crystal & space group & case & functional & E$_{vac}$ − E$_F$ [eV] \\
\hline
HfTiSi$_2$ & Pmc2$_1$, #26 & (010) facet, 5.1 Å film & PBEsol & 4.18 \\